Computed values

r2SCAN ΔSCF on r2SCAN+rVV10 geometries run on adsorbate-free Ru(0001), O atom (bonded to 3 Ru of the surface) of the adsorbed product of the step RuO4 → RuO3* + O*, coverage 0.99 per nm² (remark: not checked against measurements; the product may have lower forms) finished: O 1s BE shift (after adding the work function of the surface without adsorbates, reference: O attached to Ru in RuO4 vapor) = -3.99 eV, O 1s CLS in the initial-state approximation, relative to O bonded to Ru in gas-phase RuO4, after addition of the adsorbate-free slab's work function = -0.65 eV, final-state relaxation contribution to the O 1s chemical shift from oxygen bonded to ruthenium in the free RuO4 molecule, vacuum-referenced by adding the adsorbate-free surface's work function = -3.34 eV
r2SCAN run on alpha-aluminum(III) oxide, Sb_Al, net spin 1 μB at charge -3 and 0 μB at charge -4, in a metastable form at charge -4 (remark: one charge is never the lowest (negative U); an unsure charge correction; one charge would lose its carrier to a band; such values missed their lab check) finished: 0 K emission peak width (FWHM) for capture of a VBM hole by the -4 charge state = 0.68 eV
PBEsol run on Pt 4-mer on Si(111) with a complete CH3 termination of one CH3 on every top Si atom, lowest form found, unreacted with the surface (remark: the same calculation in r2SCAN+rVV10 missed its lab check; includes a reaction with the surface; rests on an intact structure that is metastable against reacting with the surface) finished: binding energy per atom relative to isolated adatoms (positive = bound) = -0.91 eV
r2SCAN (VASP) run on germanium [P63/mmc], Hf-on-Ge substitutional defect at the (0001)-plane I3 (T2) SF, charge 0 finished: relaxation volume far from the fault = 14.4 Å³
r2SCAN run on Rh [Fm-3m], free-standing 0.38 nm thick (100) film, 2 atomic layers (remark: magnetic here, unlike the bulk, perhaps spuriously; functionals differ widely on its moments) finished: density of states at the Fermi level = 1.62 states/(eV atom)
r2SCAN+rVV10 run on single Al atom on freestanding 1T-HfS2 monolayer with two S vacancies at nearest sites on opposite faces, at the transition state for passing through (remark: the spin state depends on the k-mesh) finished: Hirshfeld magnetic moment of Al = 0.35 Bohr magnetons, total magnetic moment = 3 Bohr magnetons
r2SCAN run on P21/c monoclinic phase of HfO2 with La dopants on 12.5% of cation sites and Ta co-dopants on 12.5%, stress-free, one quasi-random Hf24La4Ta4O64 cell (remark: not checked against measurements) finished: computed band gap E_g (counting any defect levels) = 3.77 eV
ωB97M-V//ωB97X-D3(BJ) run on the gas-phase dissociation RuOF⁺ → RuO + F⁺ (remark: not checked against measurements) finished: 0 K dissociation energy = 13.10 eV
r2SCAN-D4/SMD//B3LYP-D4 run on water attack facilitated by H2SO4(aq) on the SiN_x model cluster Si(OH)3-NHSiH3 with rupture of the Si–N bond, 3 further explicit waters, etchant at 1 mol/L, its parts already together, associative path (remark: this method missed its lab check; ωB97M-V's Si-N barriers are far below those from measured etch rates) finished: largest free energy barrier at 25 °C measured from the reactants or any preceding minimum = 24.4 kJ/mol, common logarithm of the transition-state theory (TST) rate per bond per second with 1 molar pre-associated etchant at 25 °C = 8.5
r2SCAN run on zinc blende Si0.5Ge0.5 [F-43m], vanadium at an interstitial site, an ordered alloy, in its lowest form at each charge (remark: the spin is unsure; not checked against measurements) finished: lowest principal value of the force dipole tensor at defect charge q = 0 (positive when it dilates the crystal) = 1.5 eV, intermediate principal elastic dipole component, charge 0 (sign convention: positive = expansive) = 1.5 eV, maximum eigenvalue of the elastic dipole tensor P_ij for q = 0 (positive = expansive) = 3.3 eV
B3LYP-D4/C-PCM with no outer waters run on aqueous [FeCl3(H2O)2]⁻, trigonal bipyramidal, quintet finished: minimum bond length r_min(Fe–Cl) = 2.318 Å, Fe–Cl bond length (max) = 2.388 Å, Fe–OH2 bond length = 2.261 Å
r2SCAN+rVV10 run on single O atom interacting with a perfect free-standing monolayer of 1H-MoS2, where it lands finished: frozen-sheet ν̃_harm of the highest guest mode = 916 cm⁻¹, 2nd highest harmonic vibrational frequency of the guest (sheet fixed) = 206 cm⁻¹, harmonic vib. freq. of the guest (3rd highest, fixed host) = 201 cm⁻¹
r2SCAN with semicore states run on amorphous phase of In-Ga-Zn-O with 2:2:1 cation stoichiometry, Ga atom (bonded to 5 O at 1.86 to 2.06 Å) (the highest in coupling of 3 such), defect-free, quenched sample 5 (remark: such values missed their lab check; a learned potential made the glass) finished: gallium-71 quadrupolar coupling C_Q = 3.3 MHz
r2SCAN+rVV10 run on clean tungsten (110) surface, reaction Mo(NMe2)4 → C8H23MoN4* + H* (by C-H scission; Mo(NMe2)4 = tetrakis(dimethylamido)molybdenum) at a full inhibitor layer of (dimethylamino)trimethylsilane (bound by SiMe3(NMe2) → SiC5H14N* + ½ H2; 2.0 per nm²), 1.48 nm² cell (remark: not checked against measurements; an unconfirmed saddle) finished: transition-state energy referenced to the reactants at infinite separation = 0.81 eV, E_TS − E_IS, with the adsorbed state as initial state (IS) = 1.40 eV, ΔE_TS = E_TS(with inhibitor) − E_TS(without inhibitor), best site on each surface = 5.20 eV
vdW-DF2 run on adsorption structure of HCl on unterminated cubic TaN(100), distorted, coverage 0.65 per nm², reacted: split into Cl (on Ta) and H (on Ta), 1 Cl-H bond opened (remark: the same calculation in r2SCAN+rVV10 missed its lab check; the clean slab has a lower form in this method; the thin slab distorts; the surface is metastable, as it has a lower form) finished: ΔE_ads, reactive, from the gas phase (exothermic < 0) = -2.65 eV
LAK run on CuAuSn [I4/mmm] (remark: not checked against measurements) finished: ballistic-limit conductance per cross-sectional area, current crossing the (001) plane = 0.504 ×10¹⁵ S/m², ballistic-limit conductance per cross-sectional area, current crossing the (100) plane = 0.751 ×10¹⁵ S/m², ballistic-limit conductance per cross-sectional area, current crossing the (110) plane = 0.718 ×10¹⁵ S/m², ballistic-limit conductance per cross-sectional area, current crossing the (101) plane = 0.750 ×10¹⁵ S/m², ballistic-limit conductance per cross-sectional area, current crossing the (111) plane = 0.719 ×10¹⁵ S/m², average Sharvin conductance per unit area over all plane orientations = 0.678 ×10¹⁵ S/m²
RPBE//rev-vdW-DF2 run on 1:2:2 reaction of gaseous Mo(CO)6, SiHCl3 and H2 yielding one formula unit of solid MoSi2 plus 6 CO(g) and 6 HCl(g) (remark: this method missed its lab check, putting depositions too far uphill) finished: electronic energy of reaction = 7.43 eV, Gibbs free energy of reaction at 200 °C and 1 bar partial pressure of each gas = 2.39 eV, Gibbs free energy of reaction at 300 °C and 1 bar partial pressure of each gas = 1.41 eV, Gibbs free energy of reaction at 400 °C and 1 bar partial pressure of each gas = 0.45 eV
B3LYP-D4/C-PCM with no outer waters run on [Fe(C3H2O4)(H2O)4] in aqueous solution, octahedral, quintet, ligand bound by 2 carboxyl O; ligand, in any protonation state: malonate finished: shortest iron–carboxyl oxygen bond length = 2.031 Å, longest Fe–O(carboxyl) bond length = 2.106 Å, shortest Fe–O_w bond distance = 2.171 Å, longest Fe–O(aqua) distance = 2.214 Å
r2SCAN + transition-state theory with a kT/h prefactor run on an O vacancy near the interface of monoclinic HfO2(001) on amorphous SiO2, 0.6 Å into the amorphous SiO2 from interface 1, total charge 0, reaction: the O vacancy + H2 → 2 H on its cations (remark: one path at one site in one model; a lower spin state wasn't relaxed; not checked against measurements) finished: common logarithm of the forward rate coefficient in s⁻¹, with zero-point correction, at 125 °C = 8.3, common logarithm of the forward rate coefficient in s⁻¹, with zero-point correction, at 400 °C = 10.4, log10 of the ZPE-corrected reverse rate constant in s⁻¹ at 125 °C = -9.6, log10 of the ZPE-corrected reverse rate constant in s⁻¹ at 400 °C = -0.2
r2SCAN+rVV10 run on hydroxylated wurtzite ZnO(0001) with a bridging OH density of 5.6 × 10¹⁴ cm⁻², C atom (bonded to 3 H and C) of intact adsorbed acetic acid, coverage 0.92 per nm² (remark: the slab has an unscreened polarization field; at best metastable, as a reacted form is lower; a bond of the surface opens) finished: bond length d(C-H) = 1.09 Å, length of the C–C bond = 1.52 Å, vertical distance above the highest heavy atom of the adsorbate-free surface = 2.6 Å
r2SCAN run on ceria (cerium dioxide) [Fm-3m, #225], Ge atom occupying a Ce lattice site finished: d_min(Ge–O), q = 0 = 1.84 Å, displacement of Ge from the lattice site in charge state 0 = 0.00 Å
r2SCAN+rVV10 run on isolated slab with 6 metal-atom layers built from bulk ferroelectric Pca21 HfO2 in the (100) orientation, polar axis c, 2×1 cell, bare (remark: not checked against measurements) finished: diagonal component of the surface stress tensor along the 10.03 Å cell edge (tension positive) = 1.31 N/m, diagonal component of the surface stress tensor perpendicular to the 10.03 Å lattice vector (tension taken as positive) = 1.11 N/m, shear surface stress along the 10.03 Å cell edge (absolute value) = 5.86 N/m
r2SCAN+rVV10 run on OH-terminated amorphous SiO2 (4.1 OH nm⁻²), Mo(CO)6 adsorbed on a full inhibitor layer of CF3COOH (bound by CF3COOH + OH* → C2O2F3* + H2O; 3.4 per nm²), 1.45 nm² cell (remark: one patch of a glass that a learned potential made; the slab has a lower form) finished: smallest separation between an O atom of the molecule and an C atom of an inhibitor = 2.99 Å, vertical position of the precursor's Mo atom relative to the topmost non-hydrogen atom of the unperturbed layer, positive above = 0.1 Å, Bader charge of the adsorbate = 0.01 e
RPBE on rescaled r2SCAN geometries run on RuAl [Pm-3m], free-standing 1.04 nm thick (100) film, 7 atomic layers, both faces Al-terminated, with 5.6 H atoms/nm² adsorbed in an ordered layer on the top face finished: electronic density of states D(E_F) per atom of the conducting material = 0.690 states/(eV atom)